monoclinic ordered SnSe0.25Te0.75 (#13), neutral Te-on-Se antisite, 32-atom supercell / HSE06 (remark: doubtful: the cells may differ in a second way, such as a distortion that only some of them made, so their differences needn't come from the stated change) / calculated E_LUMO − E_HOMO 0.104 eV
(10-10) hexagonal Co3Ti2Si surface (#194), film thickness 4.1 Å / HISS (remark: doubtful: it includes the strain energy of another functional's geometry) / γ_surf 2.9 J/m²
VMnRuCo (F-43m), (110) surface, 8.2 Å film / TM (remark: doubtful: it includes the strain energy of another functional's geometry) / γ_surf 3.0 J/m²
trigonal NbTa2CN2 (#156), Mo dopant on a Nb site, substituted fraction x = 1/4 / MACE-MPA-0 (machine-learned potential) / substitution energy 0.8 eV